With DFT (PBEsol), we obtain for a tin dopant on a silicon site in AlB2-type YSi2 (substituted fraction x = 1/16) a density of states within about 0.4 eV of the Fermi energy of 0.508 states/eV per atom.
Calculations on MgAlScCd [I4/mmm] with r2SCAN-L yield a density of states within about 0.4 eV of the Fermi energy of 0.457 states/eV per atom.
Calculations on a neutral Sc-on-Ru antisite (site 2 of 3) in Sc6Ru5Fe [Immm] (24-atom cell) with DFT (PBEsol) yield a density of states within about 0.4 eV of the Fermi energy of 0.900 states/eV per atom, a spin polarisation near the Fermi level of -12.37 %, a total spin magnetic moment of the cell of 0.555 μB and a largest local magnetic moment (spin contribution) of 0.415 μB.
Calculations on the neutral hafnium vacancy in cubic HfAg3S4 [P-43m] (calculated in a cell of 32 atoms) with HSE06 hybrid DFT yield a density of states within about 0.4 eV of the Fermi energy of 0.568 states/eV per atom.
With HSE06 hybrid DFT, we obtain for a bismuth dopant on a tungsten site (site 2 of 2) in trigonal NbW2SnS8 [P3m1] (substituted fraction x = 1/6) a density of states within about 0.4 eV of the Fermi energy of 0.264 states/eV per atom.
With DFT (PBEsol), we obtain for an arsenic dopant on a germanium site in cubic Ta6AlGe [Pm-3] (substituted fraction x = 1/4) a density of states within about 0.4 eV of the Fermi energy of 1.018 states/eV per atom.
With DFT (PBEsol), we obtain for Li substituting for Cu in RuCu3Al8 [Pm-3m] (1 in 6) a density of states within about 0.4 eV of the Fermi energy of 0.414 states/eV per atom.
With HSEsol, we obtain for the neutral silver vacancy (next to 7 Ag, 2 Au and 2 Zn) in trigonal Au3Ag7Zn [P3] (calculated in a cell of 33 atoms) a density of states within about 0.4 eV of the Fermi energy of 0.223 states/eV per atom.